1. Al8SbAs7 (space group F-43m), Cr on Al's site, an ordered alloy, on the 16e site with 3 As + 1 Sb neighbours at a mean 2.49 Å: DFT-r2SCAN unpaired electrons (charge +1) 2, unpaired electrons (charge 0) 3, unpaired electrons (charge -1) 4, local moment on the Cr atom (charge +1, in its PAW sphere) 2.69 μB, local moment on the Cr atom (charge 0, in its PAW sphere) 3.00 μB, local moment on the Cr atom (charge -1, in its PAW sphere) 3.31 μB
2. additional nickel atom in the amorphous Zr₂Al₂O₇ matrix, defect charge +3, EF at mid-gap, mean over cells (lowest-energy site in each): DFT-r2SCAN (remark: not checked against measurements; a learned potential made the glass) solution energy (against bulk Ni) 2.41 eV, solution energy (against a free Ni atom) -2.18 eV
3. a 6-atom Nb cluster on bare Ge(100), with buckled dimers (p(2×2)), lowest form found, unreacted with the surface: rev-vdW-DF2 (remark: the same calculation in r2SCAN+rVV10 missed its lab check; may include a change of the surface itself; an atom lies within the surface; a larger cell may hold a lower, longer shape; rests on an intact structure that is metastable against reacting with the surface; the program warned about an electronic state) binding energy per atom against free atoms (positive if bound) 6.42 eV
4. Si₂H₆* → SiH₃SiH₂* + H* on Si-terminated CoSi₂(111) with 4.0 Cp nm⁻² preadsorbed, lateral cell area: 1.49 nm²: r²SCAN+rVV10//rev-vdW-DF2 (remark: the same calculation in rev-vdW-DF2 missed its lab check on clean surfaces' barriers; the layer has a lower arrangement that the search missed) activation barrier from the adsorbed reactant 1.03 eV, energy of the transition state relative to the gas-phase reactant 0.62 eV
5. ferroelectric orthorhombic hafnium oxide, point defect Ti_Hf, charge +2, spin 1, about C1 symmetry, nucleus: O with 1 Ti at 2.07 Å, 2 Hf at 2.14 to 2.31 Å and 1 O at 2.24 Å, 2.62 Å from the atom with the most spin: r²SCAN on HSE06 geometries (remark: a lower, rearranged state exists; the electron may be partly the host's own) quadrupole coupling eQVzz/h of ¹⁷O -6.01 MHz, net spin on the atom (in its Voronoi cell) 0.504 electrons
6. a free-standing (001) film of 6 cation layers cut from α-PbO2-type (Pbcn) GeO2, indexed on a 4.3 × 5.3 × 4.8 Å cell, 2×1 cell, with 2 H2O taken up on each face per 46 Å² cell: r²SCAN+rVV10 (remark: not checked against measurements) mean bond length of O bound to 2 cations (at the surface) 1.81 Å, mean Bader charge of O bound to 2 cations (at the surface) -1.24 e, mean bond length of O bound to 3 cations (at the surface) 1.93 Å, mean Bader charge of O bound to 3 cations (at the surface) -1.28 e, mean bond length of OH bound to 1 cation (at the surface) 1.83 Å, mean Bader charge of OH bound to 1 cation (at the surface) -0.62 e
7. bare (0001)-oriented ruthenium surface, Ta atom (bonded to 4 N, and to Ru of the surface) of intact adsorbed Ta(NtBu)(NEt2)3, coverage 0.63 × 10¹⁴ cm⁻²: PBEsol ΔSCF on r²SCAN+rVV10 geometries (remark: its lab check passed, but had no case like this; its calibration, in a metal, may not carry over; less sure for a transition metal in a compound) core-level Ta 4f7/2 binding energy (from the Fermi level, calibrated to one measured line) 23.23 eV
8. 4H-silicon carbide, point defect Re_Si, lowest formation energy configuration for each q: DFT-HSE06 (remark: not checked against measurements) transition level above valence band (0/-1) 2.58 eV, pressure coefficient of the transition level's height above the valence band (0/-1) 4 meV/GPa, pressure coefficient of the transition level's depth below the conduction band (0/-1) -2 meV/GPa
9. alpha-Al2O3 (space group R-3c), Ga on Al's site next to a vacancy of Al, charge -2, spin 1/2, about C1 symmetry, nucleus: Al with 6 O at 1.90 to 1.94 Å, part of the defect, 3.79 Å from the atom with the most spin: DFT-HSE06 quadrupole coupling eQVzz/h of ²⁷Al 3.97 MHz, field-gradient asymmetry η 0.35, net spin on the atom (in its Voronoi cell) 0.000 electrons
10. zinc-blende gallium arsenide, point defect Wᵢ, charge +2, spin 1, about C3v symmetry, nucleus: Ga with 4 As at 2.44 to 2.50 Å, 4.69 Å from the atom with the most spin, mean of 3 alike: PBEsol on HSE06 geometries (remark: the isotropic part lacks core polarization) isotropic ⁶⁹Ga hyperfine coupling a -6.42 MHz, axial ⁶⁹Ga hyperfine coupling b (A∥ = a + 2b) -0.29 MHz
11. W substituting for Al at the (211) twin boundary in θ-CuAl2, 1.36 solute atoms per nm²: DFT-PBEsol (remark: not checked against measurements; may include another fault beside the boundary) segregation energy from the same sort of site in bulk CuAl2 (negative if bound) (most stable site) -0.79 eV
12. intermediate in the gas-phase formation of TaH₂(CH₃)Cl₂ and BH₂CH₃ from TaH(CH₃)₂Cl₂ and BH₃ via ligand exchange, in the singlet state, with the new bonds and those yet to be cleaved: ωB97X-D3(BJ) entropy at 298 K and 1 bar relative to the separated reactants -176.3 J/(mol K), Ta-B distance (additional bond between the two reactants) 2.25 Å, Ta-B Mayer bond order (additional bond between the two reactants) 0.58, Ta-H distance (additional bond between the two reactants) 2.00 Å, Ta-H Mayer bond order (additional bond between the two reactants) 0.33, total Hirshfeld charge on the first reactant's atoms 0.10 e
13. second intermediate (Int2) in aqueous HF₂⁻ cleavage of the Si-Si bond in the Si(SiH₃)F₂-SiH₃ silicon cluster model, 1 further explicit water, etchant at 1 mol/L, associative path; at this point: with the bond broken and a new group on the center: B3LYP-D4/C-PCM Si-Si distance (bond to the leaving group) 3.993 Å
14. Al(Me-amd)I2 adsorbed on Al-terminated NiAl(100), Me-amd: N,N'-dimethylacetamidinate: detailed balance with unit sticking on rev-vdW-DF2 (remark: this method missed its lab check on binding energies; a bond is so stretched that an adsorbate may be little more than its pieces) log10 of the desorption rate constant in s⁻¹ (200 °C) -17.7, log10 of the desorption rate constant in s⁻¹ (300 °C) -10.9, log10 of the desorption rate constant in s⁻¹ (400 °C) -6.2
15. aqueous-phase scission of the molybdenum–oxygen bond in MoO₂(OH)-OMoO₂OH (a molecular model for MoO₃) by H₂SO₄, explicit solvation by 3 extra waters, 1 molar etchant in preassociated form, bond from metal to entering group formed first: PBE0-D3(BJ)/SMD//B3LYP-D4 (remark: this method missed its lab check; the metal has fewer neighbors than in many solids, so may react far more easily than its film; the metal may hold too few waters; ωB97M-V's barriers on metals are below measured ones; forms with a further bridge, which can be much lower, were left out) Gibbs energy barrier at 25 °C (largest rise from the reactants or any minimum reached first) 53.6 kJ/mol, log10 of the Eyring rate per bond in s⁻¹ (25 °C, 1 mol/L of preassociated etchant) 3.4
16. hydroxylated m-ZrO₂(1̄11), 2.3 terminal OH, 2.3 bridging OH and 2.3 H₂O nm⁻², etch step HCl(g) → Cl (on 1 Zr) + H (on 1 O) (HCl splitting its H-Cl bond, starting over Zr and O), 1.33 nm² slab model: HSE06-D3(BJ)//r²SCAN+rVV10 (remark: not checked against measurements) adsorption energy before reaction (negative if bound) -0.40 eV, reaction energy (from the separated reactants to the product) -1.68 eV, energy of the same dissociation (from the separated reactants to its lowest product found, which may be bonded otherwise than in the equation) -1.74 eV
17. a single F adatom on monolayer 1T-HfS2: transition-state theory on rev-vdW-DF2 with r²SCAN+rVV10's prefactor (remark: the same calculation in r2SCAN+rVV10 missed its lab check on barriers) rate per path of hopping in the easiest direction (25 °C) 0.16 s⁻¹, rate per path of hopping in the easiest direction (100 °C) 80 s⁻¹, rate per path of hopping in the easiest direction (250 °C) 98000 s⁻¹, rate per path of hopping in the easiest direction (400 °C) 5e+06 s⁻¹
18. 1.7 HBr nm⁻² on initially bare hexagonal La₂O₃(0001), A = 1.20 nm² per surface cell: r²SCAN+rVV10 (remark: from a provisional projection) mean ICOHP of the intact back bonds to O before the modification (surface La bonded to 1 Br of the added atoms) -3.24 eV, mean ICOHP of the intact back bonds to O after the modification (surface La bonded to 1 Br of the added atoms) -3.02 eV
19. isolated S atom on the clean (101̄0) surface of wurtzite-phase ZnO: r²SCAN+rVV10 distance to the nearest O atom (at its lowest site) 1.72 Å, height above the clean surface's outermost atom (at its lowest site) 1.44 Å, Bader charge (at its lowest site) 0.01 e, magnitude of its Hirshfeld spin moment (at its lowest site) 0.00 μB
20. substitutional Zr at a lattice site 0.7 Å below the stepped Rh(211) surface: rev-vdW-DF2 (remark: this method missed its lab check on pure metals) substitution energy (Zr taken from solid Zr, Rh returned to solid Rh) -2.78 eV, segregation energy (from the like site 4.5 Å deep, negative if this site is favored) -0.82 eV
21. IGZO (space group P2/m), Li_Zn-Mg_Zn complex, Ga and Zn ordered in rows, charge 0, spin 1/2, about C1 symmetry, nucleus: Ga with 4 O at 1.84 to 1.88 Å, 2.65 Å from the atom with the most spin: r²SCAN on HSE06 geometries quadrupole coupling eQVzz/h of ⁶⁹Ga 11.0 MHz, net spin on the atom (in its Voronoi cell) -0.005 electrons
22. amorphous phase of In-Ga-Zn-O with 1:4:1 cation stoichiometry, O atom (bonded to 2 In and 1 Ga; to 1 In and 2 Ga without the defect; 2.34 Å from the defect) at an O vacancy (charge +2; the missing O was bonded to 2 In and 1 Ga; nearest metals In at 2.3 Å, Ga at 2.7 Å, In at 2.8 Å, Ga at 3.1 Å and Ga at 3.3 Å): DFT-r2SCAN (remark: such values missed their lab check; a learned potential made the glass) quadrupole coupling C_Q of ¹⁷O 3.99 MHz, field-gradient asymmetry η 0.46
23. amorphous In-Ga-Zn oxide (In:Ga:Zn = 5:1:3), O atom (bonded to 3 In; 3.08 Å from the defect) at an O vacancy holding two H (charge +2; as one H on metal and a hydroxyl; the missing O was bonded to 2 In and 2 Zn; nearest metals In at 1.9 Å, Zn at 2.1 Å, Zn at 2.2 Å, In at 2.6 Å and Zn at 3.7 Å): LAK on r²SCAN geometries (remark: such values missed their lab check; a learned potential made the glass) quadrupole coupling C_Q of ¹⁷O 4.76 MHz
24. amorphous indium-zinc oxide (1:5 In:Zn), Zn atom (bonded to 4 O; 2.35 Å from the defect) at interstitial H (charge -1; as a hydroxyl; nearest metals Zn at 2.4 Å, Zn at 2.4 Å, Zn at 2.4 Å, Zn at 2.6 Å and Zn at 2.7 Å): DFT-r2SCAN (remark: not checked against measurements; a learned potential made the glass; metals trap two of the electrons, and in HSE06 such forms are almost never as stable as charge +1; includes a lasting rearrangement of the glass; without the cell's charged background, about 0.2 eV higher per unit of positive charge; with the core hole its sign may differ) initial-state Zn 1s binding-energy shift (relative to its element's mean in the defect-free film) 0.34 eV, initial-state Zn 1s binding-energy shift (relative to the same atom without the defect) 0.45 eV